Calculated properties

WSeS [P-3m1] by a model fitted to full electron-phonon transport (PBEsol, on bands fitted to HSE06's) → optimal orientation-averaged p-type S²σ from a model fitted to full e-ph matrix elements 17 μW/(cm K²)
BN [P6_3/mmc], carriers: holes by a model fitted to full electron-phonon transport (PBEsol, on bands fitted to HSE06's) → optimal orientation-averaged p-type S²σ from a model fitted to full e-ph matrix elements 240 μW/(cm K²)